DFT results

| Compound | Symmetry | System | Theory | Remark | Work function [eV] |
|---|---|---|---|---|---|
| LaIrZn | P-6m2, No. 187 | (11-20)-oriented surface, thickness t = 8.6 Å | r²SCAN+D3(BJ)-ATM+SOC | - | 3.33 |
| orthorhombic Ti3Sn | - | (110)-oriented surface, thickness t = 15.0 Å | vdW-DF3-opt2 | - | 4.71 |
| Y4SiSe3 | I4/mmm, No. 139 | (100)-oriented surface, thickness t = 11.4 Å | r²SCAN | doubtful | 2.77 |
| Sc5Si3 | I4/mcm, No. 140 | (101)-oriented surface, thickness t = 4.8 Å | HSE06 | - | 3.38 |
| Mg3Ga | Pm-3m, No. 221 | (111)-oriented surface, thickness t = 7.5 Å | PBEsol | - | 3.92 |
| TiSbSe4 | - | sheet | PBEsol | - | 5.55 |
| MgYAl4 | P-3m1, No. 164 | (10-10)-oriented surface, thickness t = 9.5 Å | r²SCAN | - | 3.42 |
| Sc3As2S | Immm | (001) surface, 11.3 Å film | HSE06 | - | 3.95 |